Computed values

Formula & Theory & Remark & Band offset VBM(film) − VBM(substrate) [eV] & Band offset CBM(film) − CBM(substrate) [eV] \\
\hline
tetragonal CaMoO$_4$(001)/λ-LaBO$_3$(101) interface & r²SCAN+rVV10 with HSE06 band edges & - & -0.53 & -2.44 \\
monoclinic YNbO$_4$(22$\bar{1}$)/rhombohedral YOF(0001) interface & r²SCAN+rVV10 with HSE06 band edges & - & -0.06 & -1.53 \\
tetragonal InGaP$_2$(112) [zincblende (110)]/tetragonal Ga$_2$AsP(100) [zincblende (110)] interface, coincidence cell 3 & r²SCAN+rVV10 with HSE06 band edges & not checked against measurements & -0.19 & -0.17 \\
Pnna GeAsSe(001) on P-1 HfZrO4(001) [baddeleyite (001)] & r²SCAN+rVV10 with HSE06 band edges & - & 1.41 & -1.68 \\
cubic ZnSe(100)/tetragonal AlGaAs$_2$(001) [zincblende (100)] interface, coincidence cell 4 & HSE06 & not checked against measurements & -0.44 & 0.14 \\
tetragonal AgInS$_2$(101)/tetragonal ZnSiAs$_2$(101) interface, coincidence cell 2 & r²SCAN+rVV10 & this method missed its lab check & -0.16 & -0.69 \\
F-43m CdTe(110) on P-4m2 CdZnTe2(100) [zincblende (110)], fit 3 & r²SCAN+rVV10 & this method missed its lab check & -0.17 & -0.36 \\
rhombohedral CuInO$_2$(11$\bar{2}$0)/rhombohedral SrCN$_2$(01$\bar{1}$2) interface & r²SCAN+rVV10 with HSE06 band edges & - & 0.90 & -1.82 \\
loellingite FeAs$_2$(101)/tetragonal Rb$_2$HgO$_2$(001) interface & r²SCAN+rVV10 with HSE06 band edges & - & 0.33 & -1.74 \\
cubic BN(110)/zircon-type HfSiO$_4$(110) interface & r²SCAN+rVV10 with HSE06 band edges & - & 2.96 & 1.46 \\
F-43m ErAuSn(100) on P-4m2 InGaSb2(100) [zincblende (110)] & r²SCAN+rVV10 with HSE06 band edges & 4f levels left out & 0.07 & -0.02 \\
hexagonal MoSe$_2$(0001)/orthorhombic BaMgF$_4$(010) interface & r²SCAN+rVV10 with HSE06 band edges & - & 4.90 & -3.17 \\
rhombohedral ZnGeO$_3$(0001)/tetragonal BaSe$_3$(100) interface & r²SCAN+rVV10 with HSE06 band edges & - & -0.97 & 1.64 \\
chalcopyrite AgGaTe$_2$(103)/chalcopyrite CuAlTe$_2$(103) interface, coincidence cell 2 & r²SCAN+rVV10 with dielectric-dependent hybrid r²SCAN band edges & not checked against measurements & 0.07 & -1.01 \\
hexagonal TlInS$_2$(0001)/orthorhombic Sr$_2$PdO$_3$(101) interface & r²SCAN+rVV10 with HSE06 band edges & - & 0.83 & -0.42 \\
trigonal Mg$_3$Nb$_6$O$_{11}$(11$\bar{2}$0)/cubic ZnTe(110) interface & r²SCAN+rVV10 with HSE06 band edges & - & 0.68 & -0.17 \\